Simulation summary

DFT-r2SCAN run on a-Ge₁₆Sb₂₇Se₅₇ (remark: a learned potential made the glass) finished: zero-frequency dielectric constant = 19.7
DFT-r2SCAN run on a-In₀.₇Zn₀.₁₈Sn₀.₁₂O₁.₄₇ (remark: a learned potential made the glass) finished: zero-frequency dielectric constant = 15.8
DFT-r2SCAN run on a-N₀.₄₈Si₀.₄₇C₀.₀₅ (mass density 2.878 g cm⁻³) (remark: a learned potential made the glass) finished: zero-frequency dielectric constant = 9.96